monoclinic BiSe2 [C2/m]
functional: r2SCAN+rVV10 shifted to the HSE06 gap
calculated absorption onset energy minus bandgap: 0.10 eV
direct optical absorption onset E_onset at 10 μm⁻¹: 1.50 eV
direct-transition absorption coefficient α(589 nm): 19 per μm
ideal solar cell efficiency for a 0.5 μm thick absorber with direct absorption only: 24.2 %

triclinic OsCl2F3 [P-1]
functional: r2SCAN+rVV10 shifted to the HSE06 gap
calculated absorption onset energy minus bandgap: 0.05 eV
direct optical absorption onset E_onset at 10 μm⁻¹: 2.77 eV
direct-transition absorption coefficient α(589 nm): 0.00 per μm
ideal solar cell efficiency for a 0.5 μm thick absorber with direct absorption only: 9.4 %

monoclinic HfZrPd2Sn2 [Pm]
functional: r2SCAN shifted to the HSE06 gap
calculated absorption onset energy minus bandgap: 0.87 eV
direct optical absorption onset E_onset at 10 μm⁻¹: 1.67 eV
direct-transition absorption coefficient α(589 nm): 45 per μm
ideal solar cell efficiency for a 0.5 μm thick absorber with direct absorption only: 9.2 %

monoclinic BiS2 [C2/m]
functional: r2SCAN+rVV10 shifted to the HSE06 gap
calculated absorption onset energy minus bandgap: 0.39 eV
direct optical absorption onset E_onset at 10 μm⁻¹: 2.53 eV
direct-transition absorption coefficient α(589 nm): 0.36 per μm
ideal solar cell efficiency for a 0.5 μm thick absorber with direct absorption only: 15.6 %